Within r²SCAN+rVV10, a parallel-plate capacitor of wurtzite-type ZnO(0001) with both Au(111) plates grounded (8 cation planes in the film, lattice mismatch taken up by straining the fcc gold, sharp-interface monodomain model) (remark: not checked against measurements; an electrode reconstructed; carriers spilled into the film in r2SCAN+rVV10, so barriers and fields reflect a pinned band edge, not the interface) is found to have an out-of-plane zero-field polarization of the structure at the film center, relative to the layered hexagonal phase of 83.1 μC/cm² and an electric displacement at the centre of the film of 81.7 μC/cm².

Within r²SCAN on r²SCAN+rVV10 geometries, a Cl atom (in Cl3Hf; bonded to Hf; accepting an H bond from O; one of 3 alike) of the adsorbed product of the step O-H* + HfCl4 → O-HfCl3* + HCl on α-quartz SiO2(10-10) with 7.6 vicinal silanols per nm² (coverage 0.76 per nm²) (remark: the product may have lower forms) is found to have a Bader effective charge of chlorine in the ground state of -0.66 e, a Q$_{Bader}$ of Cl (final state, incl. core-hole charge) of 0.07 e, an increase in the adsorbate's Bader electron population with the core hole (an overestimate of the charge transfer) of 0.17 and a CLS_max − CLS_min for Cl 2p3/2 over like atoms (initial state) of 0.07 eV.

wurtzite ZnO with Ca on 25% of the cation sites ((0001) film at +1% biaxial strain, one quasi-random Zn36Ca12O48 cell, single domain) was studied in r2SCAN (remark: not checked against measurements), where its piezoelectric modulus e$_{33}$ equals 1.85 C m⁻², its piezoelectric modulus e$_{31}$ equals -0.56 C m⁻², its piezoelectric modulus e$_{15}$ equals -0.37 C m⁻² and its e$_{31}$,f equals -1.92 C m⁻².

gaseous AlF(NH2)2 (name: diamidofluoroaluminium) was studied in ωB97X-D3(BJ), where its distance between the aluminum and fluorine atoms equals 1.658 Å, its center–ligand internuclear distance R(Al–N) equals 1.762 Å, its θ(F–Al–N) equals 118 deg and its θ(N–Al–N) equals 124 deg.

Within PBEsol + Boltzmann transport with a constant mean free path, GeHfRh (space group Pnma) (r²SCAN meta-GGA geometry, axes labelled c, a, b from longest to shortest) (remark: the same calculation in r2SCAN missed its lab check) is found to have an ordinary low-field Hall coefficient R$_{H}$ for B ∥ a at 295 K (negative for electrons) of -0.930 ×10⁻¹⁰ m³/C, a normal Hall coefficient at 295 K (low field along b, negative for n-type conduction) of 1.96 ×10⁻¹⁰ m³/C, a R$_{H}$ (ordinary, B → 0, B ∥ c, T = 295 K, negative if electron-like) of 1.55 ×10⁻¹⁰ m³/C and a 295 K ordinary Hall coeff. (low field, avg. over directions, − for electrons, + for holes) of 0.861 ×10⁻¹⁰ m³/C.

An In atom (bonded to 6 O; 2.89 Å from the defect) at interstitial H (charge +1; as a hydroxyl; nearest metals Ga at 2.4 Å, Zn at 2.5 Å, Zn at 2.6 Å, In at 2.9 Å and Zn at 2.9 Å) in InGaZnO$_{4}$ (amorphous, quench rate = 270 K/ps) was studied in HSE06 on r²SCAN geometries (remark: such values missed their lab check, which had only other elements; a learned potential made the glass; includes a lasting rearrangement of the glass), where its C_Q (e²qQ/h) of ¹¹⁵In equals 261 MHz.

Within rev-vdW-DF2//r²SCAN+rVV10, SF$_{6}$ adsorbed on silicon (100)-(2×1) terminated with one H per dimer atom (not dissociated, surface concentration 0.85E14 cm-2) (remark: not checked against measurements; at best metastable, as a reacted form is lower in r2SCAN+rVV10) is found to have a ΔE$_{ads}$ (negative means binding) of -0.19 eV.

Within HSE06 ΔSCF on r²SCAN+rVV10 geometries, a surface Zr atom (bonded to 6 O, and to Cl of the adsorbate; 1.6 Å below the adsorbate-free surface's top heavy atom) beside intact adsorbed SiMe3Cl on OH-terminated m-ZrO$_{2}$($\bar{1}$11) (4.5 bridging OH nm⁻²) (adsorbate coverage of 0.75 per nm²) (remark: its lab check passed, but had no case like this; its calibration, in a metal, may not carry over; at best metastable, as a reacted form is lower; less sure for a transition metal in a compound) is found to have a Zr 3d5/2 core-electron binding energy (CEBE) from the adsorbate-free substrate's vacuum level on a scale anchored to one measured line of 185.93 eV.

Within ωB97M-V//ωB97X-D3(BJ), gaseous NiCl2(OMe2) (name: dichloro(dimethyl ether)nickel) (remark: not checked against measurements; a ground state's spin is unsure; spin-contaminated) is found to have an adiabatic IP of 9.79 eV.

Within LAK ΔSCF on r²SCAN geometries, an O atom (bonded to 3 Al at 1.78 to 1.82 Å; 2.7 Å from the defect's centre; 3.8 Å into the amorphous Al2O3 from the electrode's outer plane) at an O vacancy (3.9 Å into the amorphous Al2O3 from the electrode's outer plane) in a stack of amorphous Al2O3 between TiN(001) electrodes with 5.2 more O per nm² (remark: atoms' shifts narrowly missed their lab check; one small model of the interface; the stack has a lower, rebuilt form; the shift's zero is unsure by a few tenths of an eV) is found to have an O 1s binding energy shift with respect to the average in defect-free amorphous Al$_{2}$O$_{3}$ at 3–5.5 Å from the metal of 1.04 eV.

An F atom (in C2F3O; bonded to C; one of 3 alike) of reacted CF3COOH (split into OH (on Si) and C2F3O (on Ni and Si)) on bare Pnma-NiSi(010) (shortest cell edge along b) (adsorbate coverage of 0.89 per nm²) was studied in r²SCAN ΔSCF on r²SCAN+rVV10 geometries (remark: not checked against measurements; the thin slab distorts; the surface is metastable, as it has a lower form; other products may be lower), where its ΔE$_{B}$(F 1s) relative to C-bonded F in CF$_{3}$COOH gas with the surface's pre-adsorption work function added equals -3.10 eV, its initial-state part of BE(F 1s) + Φ(adsorbate-free surface) − BE(1s of C-bonded F in CF$_{3}$COOH gas) equals -0.80 eV and its final-state relaxation contribution to the F 1s chemical shift from fluorine bonded to carbon in the free CF$_{3}$COOH molecule, vacuum-referenced by adding the adsorbate-free surface's work function equals -2.30 eV.

Ti on Sn's site in rutile SnO2 (space group P42/mnm) (neutral, averaged over directions) was studied in r²SCAN + T-matrix and Boltzmann transport (remark: this method missed its lab check), where its concentration of defects at which the phonon thermal conductivity at 300 K falls by 10% equals 9.9e+19 cm⁻³.

Within harmonic transition-state theory on rev-vdW-DF2, RhCl(CO)* → RhCl* + CO* on Rh(211) (remark: this method missed its lab check on barriers) is found to have a lg(k$_{fwd}$/s⁻¹) at 200 °C of 10.1, a lg(k$_{fwd}$/s⁻¹) at 300 °C of 10.6, a lg(k$_{fwd}$/s⁻¹) at 400 °C of 11.0 and a log10 of the reverse rate constant in s⁻¹ at 300 °C, per site at unit coverages of 9.1.

Within HSE06, wurtzite ZnO alloyed with Na and Ga at 4.17% and 4.17% of the cation sites, respectively (stress-free, Zn$_{44}$Na$_{2}$Ga$_{2}$O$_{48}$ SQS supercell, one configuration, monodomain) (remark: the same calculation in r2SCAN+rVV10 missed its lab check) is found to have a 33 component of the piezoelectric strain tensor d of 10.2 pm/V, a 31 component of the piezoelectric strain tensor d of -4.9 pm/V, a 15 component of the piezoelectric strain tensor d of -10.0 pm/V and a d33,f piezo coefficient of a clamped thin film (c-axis direction) of 5.50 pm/V.

The band of the bend of OH bonded to two Hf (the lower in wavenumber of 2 such; 2 modes per cell) at the reacting site before the step O-H* + HfCl4 → O-HfCl3* + HCl on hydroxylated monoclinic HfO$_{2}$($\bar{1}$11) slab carrying 2.3 bridging and 2.3 terminal OH groups per square nanometer (A$_{cell}$ = 1.3 nm²) was studied in PBEsol (remark: not checked against measurements; rough, from few k-points), where its IR intensity per cell summed over both in-plane directions equals 280 km/mol.

The reaction WF5* + H2 → WHF4* + HF on amorphous Si3N4 with 4.3 NH2 and 4.3 NH per nm², carrying the product of N-H* + WF6 → N-WF5* + HF (1.16 nm² cell) was studied in HSE06-D3(BJ)//r²SCAN+rVV10 with a ωB97M-V cluster correction (remark: not checked against measurements; its edge-sharing tetrahedra may be unusually reactive; one patch of a glass that a learned potential made; the precursor's own reaction is doubtful; the slab has a lower form), where its E(separated products) − E(separated reactants) equals 1.35 eV.

Within r²SCAN+rVV10, Ruddlesden-Popper Sr3Ti2O7 with 1 Ba for Sr in 2 formula units (stress-free, space group Cmmm) (remark: not checked against measurements) is found to have a largest deviation of O from its ideal lattice site of 0.06 Å.

Within RPBE//rev-vdW-DF2, the reaction IrF* → Ir* + F* on Ir(211) precovered with 16.4 B per nm² (1.09 nm² cell) (remark: the surface itself rearranges; an adsorbed state may be short-lived; the saddle has no imaginary mode on a rigid slab) is found to have a reverse activation energy relative to the separately adsorbed products of 1.60 eV.

a C dangling bond back-bonded to three Si atoms near the Al$_{2}$O$_{3}$/4H-SiC(0001) interface (0.9 Å into the 4H-SiC from interface 2, the C face, (000-1), of 4H-SiC against Al2O3, total charge +1, reaction: among the atoms of C-H + H in a bond of the channel, a step that breaks C-Si, C-H and Al-H and forms C-H and C-Al) was studied in r2SCAN (remark: one path at one site in one model; a more direct path may be much lower; the reactants have a lower arrangement; the same calculation in HSE06 missed its lab check), where its E$_{TS}$ − E$_{IS}$ equals 1.56 eV.

the gas-phase reaction TiCp(OMe)3 → Ti(OMe)3 + Cp was studied in a collision-limit estimate on PBE0-D3(BJ) (remark: not checked against measurements), where its log10 of the upper limit to the high-pressure-limit rate constant (s⁻¹) at 200 °C equals -9.2, its log10 of the upper limit to the high-pressure-limit rate constant (s⁻¹) at 300 °C equals -3.7 and its log10 of the upper limit to the high-pressure-limit rate constant (s⁻¹) at 400 °C equals 0.1.

The reaction Al-O + H2O → Al-OH + H-O of one molecule with one Al-O bond in non-crystalline MgAl$_{2}$O$_{4}$ (reaction at Al in 5-fold O coordination, cleaving a representative 1.82 Å bond to O that is linked to 2 Al and 1 Mg at 98° and 116° to the cleaved bond) was studied in r²SCAN+rVV10 (remark: a learned potential made the glass; other bonds change too; the molecule falls apart with no barrier; includes a lasting rearrangement of the glass), where its zero-point vibrational energy correction to the reaction energy (isolated molecule and bare glass as reactants) equals 0.15 eV.

Heusler AlPd$_{2}$Sc (after r2SCAN structural relaxation) was studied in PBEsol + Boltzmann transport with a constant mean free path (remark: not checked against measurements; the lattice has imaginary phonons at 295 K in one or more functionals), where its three-axis average of the transverse orbital MR at a field-mean free path product of 100 T nm equals 0.90 %, its three-axis average of the transverse orbital MR at a field-mean free path product of 1000 T nm equals 26 %, its orbital LMR at B × MFP = 100 T nm (mean of three axes) equals 0.27 % and its orbital LMR at B × MFP = 1000 T nm (mean of three axes) equals 6.9 %.

Within RPBE//r²SCAN+rVV10, the removal of one surface atom as InF3(g) on HF/In$_{2}$O$_{3}$(111) (bixbyite phase, coverage 5.1 nm⁻², clean starting surface) (A = 1.78 nm² per surface cell) (remark: not checked against measurements; a rebuilt layer, which a real surface needn't reach; an upper bound) is found to have a lowest removal energy found among the sites, with any ligands supplied by the surface of 2.03 eV.

Within HSE06 (relaxed in HSE06), interstitial hydrogen in amorphous indium gallium zinc oxide (In:Ga:Zn = 1:4:1) (remark: a learned potential made the glass; not checked against measurements; the RPA puts such levels lower in energy; some of its traps are shallow in r2SCAN, and may ionise in a larger cell) is found to have a standard deviation over samples of the +1/-1 occupancy level, each charge at its most stable site of 0.14 eV.